Calculated properties

| formula | symmetry | case | functional | threshold energy for strong absorption (10 per micrometer) [eV] | optical reflectivity at a wavelength of 589 nm [%] | real part of the complex refractive index at 589 nm | extinction coefficient k at 589 nm | real part of the complex refractive index at 193 nm | extinction coefficient k at 193 nm |
|---|---|---|---|---|---|---|---|---|---|
| Pb3MoO6 | C2/m, no. 12 | -3% biaxial strain in (001), no Poisson relaxation | HSE12s | 2.829 | 24.73 | 2.979 | 0.004 | 2.107 | 1.397 |